Simulation summary

Within r2SCAN meta-GGA, Ba7Ti(BO3)6 [R-3] is found to have a root-mean-square displacement of Ba along one axis at 298 K of 0.101 angstrom, a root-mean-square displacement of Ti along one axis at 298 K of 0.076 angstrom, a root-mean-square displacement of B along one axis at 298 K of 0.089 angstrom and a root-mean-square displacement of O along one axis at 298 K of 0.107 angstrom.
NiSiB2O6 [R-3, #148] was studied in r2SCAN+U, where its root-mean-square displacement of Ni along one axis at 298 K equals 0.060 angstrom, its root-mean-square displacement of Si along one axis at 298 K equals 0.051 angstrom, its root-mean-square displacement of B along one axis at 298 K equals 0.059 angstrom and its root-mean-square displacement of O along one axis at 298 K equals 0.061 angstrom.
SrBa2B6O12 [R-3c, #167] was studied in r2SCAN meta-GGA, where its root-mean-square displacement of Ba along one axis at 298 K equals 0.106 angstrom, its root-mean-square displacement of Sr along one axis at 298 K equals 0.101 angstrom, its root-mean-square displacement of B along one axis at 298 K equals 0.107 angstrom and its root-mean-square displacement of O along one axis at 298 K equals 0.125 angstrom.
Within r2SCAN meta-GGA, CoHfAs [F-43m, #216] is found to have a root-mean-square displacement of Hf along one axis at 298 K of 0.057 angstrom, a root-mean-square displacement of Co along one axis at 298 K of 0.061 angstrom and a root-mean-square displacement of As along one axis at 298 K of 0.061 angstrom.
Within r2SCAN meta-GGA, Sr5O13P3 [P6_3/m, #176] is found to have a root-mean-square displacement of Sr along one axis at 298 K of 0.090 angstrom, a root-mean-square displacement of P along one axis at 298 K of 0.074 angstrom and a root-mean-square displacement of O along one axis at 298 K of 0.118 angstrom.
ScFeBa2O5 [P2_1/m, #11] was studied in r2SCAN+U, where its root-mean-square displacement of Ba along one axis at 298 K equals 0.086 angstrom, its root-mean-square displacement of Fe along one axis at 298 K equals 0.067 angstrom, its root-mean-square displacement of Sc along one axis at 298 K equals 0.071 angstrom and its root-mean-square displacement of O along one axis at 298 K equals 0.100 angstrom.
Ca5Sb2Te2 [Cmce] was studied in r2SCAN+rVV10, where its root-mean-square displacement of Ca along one axis at 298 K equals 0.113 angstrom, its root-mean-square displacement of Sb along one axis at 298 K equals 0.093 angstrom and its root-mean-square displacement of Te along one axis at 298 K equals 0.115 angstrom.
Within r2SCAN meta-GGA, Y4CaSi3O13 [P6_3, #173] is found to have a root-mean-square displacement of Ca along one axis at 298 K of 0.089 angstrom, a root-mean-square displacement of Y along one axis at 298 K of 0.071 angstrom, a root-mean-square displacement of Si along one axis at 298 K of 0.064 angstrom and a root-mean-square displacement of O along one axis at 298 K of 0.093 angstrom.
Within r2SCAN meta-GGA, PdK3H5 [P4/mbm, #127] is found to have a root-mean-square displacement of K along one axis at 298 K of 0.171 angstrom, a root-mean-square displacement of Pd along one axis at 298 K of 0.132 angstrom and a root-mean-square displacement of H along one axis at 298 K of 0.228 angstrom.
Within r2SCAN meta-GGA, lithium metaplumbate [C2/c, #15] is found to have a root-mean-square displacement of Li along one axis at 298 K of 0.169 angstrom, a root-mean-square displacement of Pb along one axis at 298 K of 0.073 angstrom and a root-mean-square displacement of O along one axis at 298 K of 0.104 angstrom.
magnesium silicide [Pnma, #62] was studied in r2SCAN meta-GGA, where its root-mean-square displacement of Mg along one axis at 298 K equals 0.115 angstrom and its root-mean-square displacement of Si along one axis at 298 K equals 0.100 angstrom.
mullite-type Al5O9B was studied in r2SCAN meta-GGA, where its root-mean-square displacement of Al along one axis at 298 K equals 0.061 angstrom, its root-mean-square displacement of B along one axis at 298 K equals 0.066 angstrom and its root-mean-square displacement of O along one axis at 298 K equals 0.074 angstrom.